With SOGGA11, we obtain for UNi2Al3 [Cmmm] (remark: doubtful: the run may have ended in a false, metastable or unconverged electronic or spin state) a density of states within about 0.4 eV of the Fermi level of 1.375 states/eV per atom and a largest spin moment on one atom of 0.001 μB.
Calculations on neutral antisite In on the Nb sublattice (InNb) in cubic InMn4Nb [F-43m] (supercell size: 24 atoms) with HSE06 yield a density of states within about 0.4 eV of the Fermi level of 0.269 states/eV per atom, a spin polarisation near the Fermi level of -35.34 %, a net spin moment of the cell of 58.33 μB and a largest spin moment on one atom of 4.079 μB.
With HSE06, we obtain for orthorhombic PdScY [Pnma] a density of states within about 0.4 eV of the Fermi level of 0.850 states/eV per atom.
Calculations on an Ag-on-Ru substitution (AgRu) in hexagonal PtRu3 [P6_3/mmc] (substitution level 1/18) with HSEsol yield a density of states within about 0.4 eV of the Fermi level of 0.762 states/eV per atom.
Calculations on a Fe-on-Cr substitution (FeCr) in monoclinic WCrN2 [Cm] (substitution level 1/8) with GGA-PBEsol yield a density of states within about 0.4 eV of the Fermi level of 0.473 states/eV per atom, a net spin moment of the cell of 0.043 μB and a largest spin moment on one atom of 2.479 μB.
Calculations on YNi3Si2 [P63/mmc] with r²SCAN yield a density of states within about 0.4 eV of the Fermi level of 0.544 states/eV per atom.
With HSE06, we obtain for a Pb-on-As substitution (PbAs) in orthorhombic NiPt5As [Pmmm] (substitution level 1/4) (remark: doubtful: the run may have ended in a false, metastable or unconverged electronic or spin state) a density of states within about 0.4 eV of the Fermi level of 0.365 states/eV per atom and a largest spin moment on one atom of 1.598 μB.
Calculations on a neutral Ti-on-Ni antisite in TiNiGe [P4/nmm] (24-atom cell) with r2SCAN+rVV10 yield a density of states within about 0.4 eV of the Fermi level of 0.600 states/eV per atom.
Calculations on a neutral Hf monovacancy (VHf) in monoclinic Mo2TiHfN4 [C2/m] (supercell size: 32 atoms) with r²SCAN yield a density of states within about 0.4 eV of the Fermi level of 0.463 states/eV per atom.
Calculations on tetragonal AgIrRu6 [P4/mmm] with HISS yield a density of states within about 0.4 eV of the Fermi level of 0.813 states/eV per atom.
Calculations on a neutral Ga-on-Ca antisite (14-fold site) in Ca5MgGa2 [Fmmm] (32-atom cell) with r²SCAN yield a density of states within about 0.4 eV of the Fermi level of 0.749 states/eV per atom.
Calculations on Pt7In [Fm-3m] with WC yield a density of states within about 0.4 eV of the Fermi level of 1.035 states/eV per atom.
Calculations on an Al-on-Ga substitution (AlGa) (5-fold site) in tetragonal Ga3ZnIr4Ca2 [P-4m2] (6.67% Al-doped) with LDA yield a density of states within about 0.4 eV of the Fermi level of 0.402 states/eV per atom.
Calculations on a neutral Si monovacancy (VSi) (site 10 of 13) in monoclinic Ge2Si13C [Cm] (supercell size: 32 atoms) with r²SCAN (remark: doubtful: a label or description may not fit the structure that was computed) yield a density of states within about 0.4 eV of the Fermi level of 0.155 states/eV per atom.
Calculations on a Li-on-Pt substitution (LiPt) in hexagonal Pt2B [P6_3/mmc] (substitution level 1/16) with HSE06 yield a density of states within about 0.4 eV of the Fermi level of 0.344 states/eV per atom.
Calculations on tetragonal Ti4SiBi2 [I4/mcm] with r2SCAN+SOC yield a density of states within about 0.4 eV of the Fermi level of 0.963 states/eV per atom.